DFT (PBEsol) run on FePd (space group R-3m), (11-20) surface, 8.1 Å film finished: density of states within about 0.2 eV of the Fermi level = 0.887 states/eV per atom, spin polarisation near the Fermi level = -67.60 %, largest spin moment on one atom = 3.164 μB
DFT (LDA) run on Ca2PI(11-20) surface (space group R-3m, rhombohedral), 8.6 Å film (remark: doubtful: it includes the strain energy of another functional's geometry) finished: surface energy = 0.80 J/m2